DFT results

Calculations on a C atom (in a molecule with no bond to the surface; bonded to H, C and 2 Co) of intact adsorbed dicobalt hexacarbonyl tert-butylacetylene on amorphous SiO₂ with 4.1 Si-CH₃ groups/nm² (at a coverage of 0.69/nm²) with r²SCAN ΔSCF on r²SCAN+rVV10 geometries (remark: not checked against measurements; one small patch, and a learned potential made the glass) yield a core-level C 1s binding-energy shift (relative to C bonded to H, C and 2 Co in gaseous CCTBA) of -1.07 eV, an initial-state part of the C 1s shift (relative to C bonded to H, C and 2 Co in gaseous CCTBA) of -0.48 eV and a final-state (screening) part of the C 1s shift (relative to C bonded to H, C and 2 Co in gaseous CCTBA) of -0.59 eV.